Compound, Space group, Case, Theory, Volume [Å³ per atom]
FrRbAg2Te2, P-3m1, at 1.5 GPa, PET-MAD-S 1.6+D3(BJ) (machine-learned potential), 34